[a fit to the RPA's screening (on r2SCAN's bands)] thallium calcium chloride (Cmcm): inverse screening length μ = 1.25 Å⁻¹
[r2SCAN] CuCr5S8 (Cm): mean atomic volume = 16.9 Å3/atom
[r2SCAN] Li4EuP2 (R-3m): maximum local moment m_max = 6.84 μ_B, saturation magnetization = 0.68 T, unsigned degree of spin polarisation at EF = 100 %, energy by which FM order is favored over the best competing order = 5 meV per magnetic atom
[HSE06] Zn2Hf3Ta2O13 (P1): mean atomic volume = 11.1 Å3/atom